{"formula": "HfNiSi2", "sg": "Pmma", "case": "6 GPa", "xc": "BLYP", "mean density of states in a window of roughly ±0.2 eV centred on EF [states/eV per atom]": 0.456}
{"formula": "TiMoN2", "sg": "P-3m1", "case": "uniaxial strain ∥ [1-100]: +1%", "xc": "GGA-PBE", "mean density of states in a window of roughly ±0.2 eV centred on EF [states/eV per atom]": 0.307, "Fermi-surface average of vF [10⁵ m/s]": 3.486, "E_strained − E_unstrained [meV atom⁻¹]": 1.319, "uniaxial stress (tension positive) [GPa]": 4.344}
{"formula": "TiCrO2Cl2", "sg": "Pmm2", "xc": "vdW-DF-cx+U", "mean density of states in a window of roughly ±0.2 eV centred on EF [states/eV per atom]": 0.517, "spin polarization near the Fermi level [%]": 100, "maximum site-projected spin moment [μ_B]": 3.079}
{"formula": "Li2TlSe2", "sg": "I4/mmm", "xc": "GGA-PBEsol", "mean density of states in a window of roughly ±0.2 eV centred on EF [states/eV per atom]": 0.493}
{"formula": "WTiO4", "sg": "Cmmm", "xc": "GGA-PBE", "mean density of states in a window of roughly ±0.2 eV centred on EF [states/eV per atom]": 0.593}
{"formula": "CaMg3", "sg": "Fm-3m", "xc": "GGA-PBEsol", "mean density of states in a window of roughly ±0.2 eV centred on EF [states/eV per atom]": 0.558, "Fermi-surface average of vF [10⁵ m/s]": 6.361}
{"formula": "CuPdNiGa", "sg": "F-43m", "case": "at 10 GPa", "xc": "GGA-PBE", "mean density of states in a window of roughly ±0.2 eV centred on EF [states/eV per atom]": 0.518, "Fermi-surface average of vF [10⁵ m/s]": 5.708}
{"formula": "HfV2C2Si", "sg": "P3m1", "xc": "GGA-PBE", "mean density of states in a window of roughly ±0.2 eV centred on EF [states/eV per atom]": 0.611}